First-principles data

- RhSn2/InGaP2 (001) metal-semiconductor junction: DFT-r2SCAN areal energy density of the interface 0.82 J m⁻²